With HSE06, we obtain for S_Si-Au_Si in diamond cubic Si in No. 227 (charge 0, spin 1/2, about Cs symmetry, nucleus: Si with 4 Si at 2.36 to 2.37 Å, 3.8 Å from the atom with the most spin, mean of 2 alike) (remark: the isotropic part lacks core polarization) an isotropic ²⁹Si hyperfine coupling a of -26.7 MHz and an axial ²⁹Si hyperfine coupling b (A∥ = a + 2b) of -3.97 MHz.
With r²SCAN on HSE06 geometries, we obtain for Si_N-Si_N in beta-Si3N4 (charge -1, spin 1/2, on the N site with 3 Si at a mean 1.73 Å and the N site with 3 Si at a mean 1.73 Å, about C1 symmetry, nucleus: Si with 4 Si at 2.17 to 2.25 Å, part of the defect, 3.31 Å from the atom with the most spin) (remark: this charge is never the stable one; the isotropic part lacks core polarization) an isotropic ²⁹Si hyperfine coupling a of 4.05 MHz and an axial ²⁹Si hyperfine coupling b (A∥ = a + 2b) of -0.34 MHz.
Calculations on the Nb_Si defect in 4H-SiC (4H polytype, charge -1, spin 1, on the quasi-cubic site of Si, about C3v symmetry, nucleus: Si with 4 C at 1.88 to 1.90 Å, 4.52 Å from the atom with the most spin, mean of 3 alike) with r²SCAN on HSE06 geometries (remark: the isotropic part lacks core polarization) yield an isotropic ²⁹Si hyperfine coupling a of -3.13 MHz and an axial ²⁹Si hyperfine coupling b (A∥ = a + 2b) of -0.12 MHz.
Calculations on Pt on Si's site in zinc-blende SiGe in F-43m (an ordered alloy, charge +1, spin 1/2, about C3v symmetry, nucleus: Si with 4 Ge at 2.39 to 2.41 Å, 4.02 Å from the atom with the most spin, mean of 3 alike) with HSE06 (remark: sensitive to the k-mesh; the isotropic part lacks core polarization) yield an isotropic ²⁹Si hyperfine coupling a of -24.0 MHz and an axial ²⁹Si hyperfine coupling b (A∥ = a + 2b) of -5.16 MHz.
Calculations on S_O-S_O in α-quartz SiO2 (charge +1, spin 1/2, about C2 symmetry, nucleus: Si with 3 O at 1.59 to 1.60 Å and 1 S at 2.13 Å, 2.13 Å from the atom with the most spin, mean of 2 alike) with PBEsol on HSE06 geometries (remark: the isotropic part lacks core polarization) yield an isotropic ²⁹Si hyperfine coupling a of 11.2 MHz and an axial ²⁹Si hyperfine coupling b (A∥ = a + 2b) of -0.59 MHz.
With DD-PBE0 on HSE06 geometries, we obtain for v_O-P_Si in zircon-type ZrSiO4 (charge 0, spin 1/2, about Cs symmetry, nucleus: Si with 4 O at 1.63 Å, 3.62 Å from the atom with the most spin) (remark: the isotropic part lacks core polarization) an isotropic ²⁹Si hyperfine coupling a of -28.8 MHz and an axial ²⁹Si hyperfine coupling b (A∥ = a + 2b) of -0.87 MHz.
With DD-PBE0 on HSE06 geometries, we obtain for Al on Si's site next to N on O's site in HfSiO4 in I41/amd (charge +3, spin 1/2, about C1 symmetry, nucleus: Si with 4 O at 1.62 to 1.64 Å, 3.02 Å from the atom with the most spin) (remark: the isotropic part lacks core polarization) an isotropic ²⁹Si hyperfine coupling a of 0.00 MHz and an axial ²⁹Si hyperfine coupling b (A∥ = a + 2b) of -0.48 MHz.